Formula, Space group, Functional, Bare plasma frequency ω_pl [eV], Root-mean-square Fermi velocity [×10⁵ m/s], ρ·λ [×10⁻¹⁶ Ω m²], Smallest intraband plasma frequency [eV], Maximum plasma frequency [eV], Resistivity–mean free path product along the best axis [×10⁻¹⁶ Ω m²]
Y6P3SeS2, C2/m, DFT (r2SCAN), 4.58, 7.58, 18.6, 4.13, 4.90, 16.8